First-principles data

At the PET-OMat-S (machine-learned potential) level, orthorhombic Ag$_{3}$Au$_{3}$In$_{2}$ (space group Pmm2) (remark: doubtful: it relaxed to a cell whose proportions differ from the given one's by over 8%) shows a volume per atom of 19.6 Å3/atom.
According to DFT (r2SCAN), cotunnite hafnia (001) (space group Pnma) (film 6.5 angstroms in thickness) has an ionisation energy of 7.14 eV.